First-principles data

| Compound | Space group | Method | Remark | Enthalpy of formation [eV per atom] |
|---|---|---|---|---|
| monoclinic Ga1 Lu1 O3 | Cm | DFT (r2SCAN) | doubtful: it includes the strain energy of another functional's geometry | -2.81 |
| rhombohedral As2 Ga1 In4 Sb3 | R3m | DFT-PBEsol | - | -0.11 |
| LaYScAlO6 | R3 | DFT-PBEsol | doubtful: it includes the strain energy of another functional's geometry | -3.46 |
| monoclinic Ge1 O4 Si1 | P2 | DFT-PBEsol | - | -2.25 |
| monoclinic Ge1 Hf1 Ni1 Si1 | P2₁/m | DFT-PBEsol | - | -0.46 |
| spinel Y₂MgS₄ | - | rev-vdW-DF2 | - | -2.07 |
| ZnCdIn2Al2O8 | Imm2 | MACE-MPA-0 (machine-learned potential) | - | -2.10 |
| monoclinic Al1 As1 In1 P1 | Pm | DFT-PBEsol | - | -0.34 |
| trigonal Hf6 S6 Se1 Te5 | P31m | DFT (LDA) | doubtful: it includes the strain energy of another functional's geometry | -1.33 |
| tetragonal Ag1 Cu1 In4 | I422 | PET-OMat-S (machine-learned potential) | - | 0.01 |
| orthorhombic Pt1 Si2 Ti1 | Pmn2₁ | PET-MAD-S 1.6 (machine-learned potential) | - | -0.59 |
| hexagonal Pt3 Th1 | P6₃/mmc | MACE-MPA-0 (machine-learned potential) | - | -1.08 |